Computed values

PBEsol predicts that Sn$_4$SSe$_2$Te in #25 (+2% biaxial strain in the (001) plane, other dimensions held) has an average nearest-neighbor distance of 2.904 angstrom, a shortest Sn nearest-neighbour distance of 2.789 angstrom and a maximum first-shell bond length around tin of 3.269 angstrom. PBEsol predicts that a sheet of TiSnF8 (+1% biaxial strain in its plane) has an ionization potential of 10.4 eV.